DFT results

Q: What does AM05 give for In2BiSbS6 (space group Pmn21) (remark: doubtful: it includes the strain energy of another functional's geometry)?
A: The energy of mixing from InSbS3 and InBiS3 in the Pnma structure is 1.191 meV/atom.

Task: estimate the r2SCAN+D3(BJ)-ATM result for monoclinic In₄Bi₃SbS₁₂ (space group Pm, no. 6).
Answer: energy of mixing from InSbS3 and InBiS3 in the Pnma structure 1.478 meV/atom